First-principles data

Formula, Symmetry, System, Method, Remark, Result
ordered Sn0.5Ge0.5 (10-11) surface, P63/mmc, "hydrogen-terminated film, 10.9 Å thick", HSEsol, doubtful: this k-mesh is coarse for a metal, ionization potential 4.74 eV
ordered In0.5Ga0.5S0.5Se0.5 (100) surface, Pmn21, slab thickness = 3.9 Å, DFT (r2SCAN), -, surface energy 0.36 J/m²
CsKNaP, P-3m1, -, PET-OMat-S (machine-learned potential), doubtful: it relaxed to a cell whose proportions differ from the given one's by over 8%, shear modulus (Hill average) 5.48 GPa; Young's modulus (Hill average) 12.94 GPa; elastic constant C11 26.81 GPa; elastic constant C12 6.79 GPa; elastic constant C13 3.10 GPa; elastic constant C33 4.26 GPa
BeCdO2, I-42d, "N substituting for O, 12.5% N", r2SCAN+D3(BJ), -, net spin moment of the cell 1 μB; largest spin moment on one atom 0.536 μB
SrPtAgGa2, P4/nmm, "(100) surface, 4.4 Å film", DFT-PBEsol, -, density of states within about 0.2 eV of the Fermi level 0.461 states/eV per atom
Hf8NbC6, C2/m, -, PET-OMAD-S (machine-learned potential), -, transverse speed of sound in a polycrystal 3.050 km/s; elastic Debye temperature 413.1 K
Pb3SnS4, P21/m, "Sb_Pb center (site 2 of 3), on 1 of 12 sublattice sites", DFT-PBEsol, -, substitution energy 1.14 eV
TiNbSi4, C2/m, "neutral V_Si center (next to 1 Nb, 4 Si and 3 Ti), 36-atom simulation cell, with respect to the elemental phases", BEEF-vdW, doubtful: it includes the strain energy of another functional's geometry, formation energy 0.53 eV
ordered K1.5Na0.5FeO4, P-3m1, "Co_Fe center, on 1 of 6 sublattice sites", DFT (r2SCAN), "doubtful: the run may have ended in a false, metastable or unconverged electronic or spin state", net spin moment of the cell 13 μB; largest spin moment on one atom 1.708 μB
Ti2TaMn3 (101) surface, P4/mmm, slab thickness = 11.3 Å, DFT-PBEsol, doubtful, surface energy 3.21 J/m²
Fe6SiSnGe, P-6, -, DFT-PBEsol, -, energy of mixing from Fe6SiGe2 and Fe6SiSn2 in the P-62m structure 8.243 meV/atom
CaLaPd5As2, P4/mmm, "neutral V_Ca center, 36-atom simulation cell, with respect to the elemental phases", hybrid DFT (HSE06), doubtful: it includes the strain energy of another functional's geometry, formation energy 3.73 eV